Simulation summary

Compound	Case	Functional	Remark	Mg 2p3/2 XPS peak position on a binding-energy scale zeroed at the adsorbate-free surface's vacuum level and calibrated with one measured line [eV]
clean (100) surface of MgO	surface Mg atom (bonded to 5 O, and to N of the adsorbate; 0.2 Å above the adsorbate-free surface's top heavy atom; one of 3 alike) beside intact adsorbed ZrCp(NMe2)3, θ = 0.71 nm⁻²	r2SCAN ΔSCF on r2SCAN+rVV10 geometries	its lab check passed, but had no case like this; its calibration, in a metal, may not carry over; a bond of the surface opens	53.61